Calculated properties

We ran transition-state theory on optB88-vdW//r²SCAN+rVV10 on the reaction N-H* + HfCl4 → N-HfCl3* + HCl at a full inhibitor layer of butanethiol (bound by BuSH + NH2* → C4H9S* + NH3; 3.8 per nm²), less one molecule per cell, on aminated m-HfO2(001) with 3.8 bridging NH2/nm² and 3.8 bridging OH/nm² (in-plane cell area 1.06 nm², pressure of the gas 10 Pa) (remark: not checked against measurements; an unconfirmed saddle; the slab has a lower form; with estimated vibrations) and found that its common logarithm of the net per-site reaction rate in s⁻¹ at 150 °C, competition from other reactions ignored is -12.0, its common logarithm of the net per-site reaction rate in s⁻¹ at 250 °C, competition from other reactions ignored is -7.2 and its common logarithm of the net per-site reaction rate in s⁻¹ at 350 °C, competition from other reactions ignored is -4.0.
When the reaction RuCpEt(CO)2 → C9H9O2Ru* + H* (by C-H scission, with the H going to the surface's N; RuCpEt(CO)2 = dicarbonyl(cyclopentadienyl)(ethyl)ruthenium) on bare TiN(100) slab (in-plane cell area 1.16 nm², pressure of the gas 10 Pa) is calculated with transition-state theory on r²SCAN+rVV10 (remark: this method missed its lab check on sticking probabilities; the product can fall back, so it assumes a further step that takes 1 s; with estimated vibrations), the common logarithm of the net per-site reaction rate in s⁻¹ at 150 °C, competition from other reactions ignored is -16.1, the common logarithm of the net per-site reaction rate in s⁻¹ at 250 °C, competition from other reactions ignored is -13.2, the common logarithm of the net per-site reaction rate in s⁻¹ at 350 °C, competition from other reactions ignored is -12.6 and the common logarithm of the net per-site reaction rate in s⁻¹ at 450 °C, competition from other reactions ignored is -13.1.